First-principles data

| Crystal | Symmetry | Case | Method | Remark | Result | observed |
|---|---|---|---|---|---|---|
| (100)-oriented MgGaF$_3$ surface | Pm-3m | - | DFT-r2SCAN | - | surface energy 0.3 J m-2 | - |
| (20-1)-oriented Tb$_2$OBr$_3$ surface | C2/m | - | r2SCAN+rVV10 | 4f levels left out | VBM depth below vacuum 4.1 eV | - |
| Gd$_2$Si$_3$O$_9$ | P6$_3$/mcm | - | DFT-r2SCAN | without LO-TO splitting | top zone-centre optical mode 1077 cm⁻¹ | - |
| SnMoO$_4$ | P2$_1$/c | - | DFT-r2SCAN | - | incompressibility 238 GPa | - |
| (100)-oriented Rb$_3$AsTe$_3$ surface | C2/c | - | r2SCAN+rVV10 | - | surface energy 0.3 J m-2 | - |
| LiAg$_2$PO$_4$ | Pmn2$_1$ | - | a calculation of effective masses (r2SCAN on HSE06's structure, without spin-orbit coupling) | - | electron density-of-states effective mass 0.50 mₑ; hole DOS mass 5.47 mₑ; average hole effective mass 3.12 mₑ; smallest vertical gap to the next band up among states near the conduction band edge 3.03 eV; lightest principal electron mass 0.42 mₑ; m*$_e$ along the heaviest axis 0.56 mₑ | - |
| 4H-ZnS | P63mc | - | DFT-r2SCAN | - | shear modulus of elasticity 36 GPa; Young's modulus 93 GPa | ZnS (phase not stated): Young's modulus = 75 GPa (CVD material); ZnS (β, F-43m): shear modulus = 31.2 GPa |
| ordered Ge$_{0.5}$Si$_{0.5}$ | P-3m1 | temperature: 300 | Boltzmann equation in PET-MAD, on a structure that the potential relaxed and DFT didn't | - | mean LTC at 300 K (phonon Boltzmann equation, machine-learned force field) 38.61 W/m-K; κ$_{ph}$ at 300 K along the most thermally conductive direction, from the BTE using a machine learning potential (MLP) 47.79 W/m-K; smallest eigenvalue of κ$_{lat}$ (ML potential, phonon BTE, T = 300 K) 20.25 W/m-K; MLIP-based Boltzmann-transport lattice thermal conductivity anisotropy (highest/lowest direction) at 300 K 2.36; direction-averaged LTC in the isotopically pure limit at 300 K (MLP-based phonon BTE) 42.49 W/m-K; mean frequency-normalised phonon linewidth at 300 K from MLIP-based Boltzmann transport 0.36 % | - |
| MnFeNi$_6$ | P4/mmm | - | phonons alone in PBEsol, with the spins held in order, at 300 K | - | electron mean free path due to electron-phonon scattering at 300 K 26.5 nm; ρ$_{ph}$(300 K) 5.95 μΩ-cm | - |
| Lu2Mo4O15 | P21/c | - | DFT-HSE06 | - | net spin moment 0.0 μ_B/atom | - |
| KNbS$_2$ | P2$_1$/m | - | r2SCAN+rVV10 | - | ΔH$_f$ -1.4 eV atom⁻¹ | - |
| Th$_3$PaC$_4$ | Cmmm | - | linear response in PBEsol | - | electron-phonon coupling constant λ 1.00 | - |
| Bi$_3$Mg$_2$Sb$_3$O$_{14}$ | P1 | - | DFT-r2SCAN | - | volumetric mass density 7.36 g cm⁻³; energy relative to competing phases -5 meV/atom; cohesive energy of the solid 4.38 eV atom⁻¹ | - |
| Sr$_2$AuO$_3$ | Cmcm | - | r2SCAN+rVV10 | - | net spin moment 0.0 μ_B/atom | - |
| Ti$_6$Be$_2$BC$_6$ | R-3m | NSP calculation | DFT-r2SCAN | - | ΔH$_f$ -0.8 eV atom⁻¹ | - |
| La$_2$FeRhO$_6$ | P2$_1$/c | - | Meep, on r2SCAN with the gap of HSE06 | - | polarization extinction ratio (PER) of the wire grid at 193 nm 27.9 dB; transmittance of the wire-grid polariser at a wavelength of 193 nm 32 % | - |